DFT results

DFT-LDA gives Mo2C (space group Pbcn) (+0.5% biaxial strain in the (001) plane) a maximum first-shell C–neighbour separation r_max of 2.105 Å and a lattice strain perpendicular to the (001) planes of -0.399 %.
r²SCAN predicts that orthorhombic Ta2WMoC4 (space group Amm2) (biaxial ε∥ = +3%, (010) plane) has a maximum first-shell C–neighbour separation r_max of 2.332 Å and a lattice strain perpendicular to the (010) planes of -0.982 %.
GGA-PBE gives monoclinic BaNCTeCl (space group P21/m) (biaxial ε∥ = -1.2%, (100) plane) a maximum first-shell C–neighbour separation r_max of 1.183 Å and a lattice strain perpendicular to the (100) planes of 0.900 %.
PBE+D3(BJ) gives orthorhombic Sb2CO5 (space group Imm2) (pressurized to 4.5 GPa) a maximum first-shell C–neighbour separation r_max of 1.282 Å and a (V − V0)/V0 of -4.706 %.
r²SCAN predicts that Ge5C7 (space group Cm) (at 2 GPa) has a maximum first-shell C–neighbour separation r_max of 2.189 Å and a (V − V0)/V0 of -2.375 %.
rev-vdW-DF2 gives orthorhombic Ge3C2 (space group Imm2) (pressurized to 16 GPa) a maximum first-shell C–neighbour separation r_max of 1.907 Å and a (V − V0)/V0 of -11.27 %.
r²SCAN predicts that orthorhombic NbW3C2N2 (space group Pmm2) (biaxial ε∥ = +1%, (001) plane) has a maximum first-shell C–neighbour separation r_max of 2.262 Å and a lattice strain perpendicular to the (001) planes of -0.518 %.
GGA-PBEsol gives monoclinic Hf2CN (space group C2/m) (uniaxial [100] strain of -1%) a maximum first-shell C–neighbour separation r_max of 2.297 Å and a mean transverse normal strain of 0.234 %.
GGA-PBEsol gives monoclinic GeSi6C (space group Pm) (uniaxial [010] strain of +1.6%) a maximum first-shell C–neighbour separation r_max of 2.091 Å and a mean transverse normal strain of -0.342 %.
GGA-PBE gives monoclinic Nb2Mo2CN3 (space group P2/m) (uniaxial [010] strain of -2%) a maximum first-shell C–neighbour separation r_max of 2.210 Å and a mean transverse normal strain of 0.507 %.
GGA-PBEsol predicts that SnSi9C2 (space group Cm) (-3% uniaxial strain along [010]) has a maximum first-shell C–neighbour separation r_max of 2.178 Å and a mean transverse normal strain of 0.717 %.
GGA-PBE predicts that monoclinic Hf2Ti3B2C3 (space group Cm) (biaxial ε∥ = +0.5%, (010) plane) has a maximum first-shell C–neighbour separation r_max of 2.348 Å and a lattice strain perpendicular to the (010) planes of -0.210 %.